Computed values

- Hg3Zn3S2Se4 [Cm]: r²SCAN harmonic mean of the directional hole effective masses 0.181 m_e
- BaMgO2 [P4/nmm]: BEEF-vdW ΔE_f -2.71 eV/atom
- Na3CrH6 [C2/m]: HSE06 net magnetic moment μ 0.30 μ_B/atom
- HfSn3S7Se [R3m], biaxially strained by -0.8% in the (0001) plane: HSE06 theoretical band gap E_g 1.48 eV
- In2AlP3 [Imm2], in the unit cell of In2AlAs3: r²SCAN harmonic mean of the directional hole effective masses 0.208 m_e
- Ca2Pd2Sn3Pb [Cm]: r²SCAN near-Fermi-level density of states (DOS, window half-width ≈ 0.2 eV) 0.344 states/eV per atom
- B2PAs [P3m1], biaxially strained by -1.2% in the (0001) plane: GGA-PBEsol a-axis lattice constant 3.233 angstrom, lattice parameter c 5.435 angstrom, mass density 4.305 g/cc, nearest-neighbor distance averaged over all atoms 1.976 angstrom, shortest B–neighbor distance in the first coordination shell 1.960 angstrom, d_max from B to its first coordination shell 2.086 angstrom
- Sc3O [P6_322]: v2-sregTM near-Fermi-level density of states (DOS, window half-width ≈ 0.2 eV) 1.380 states/eV per atom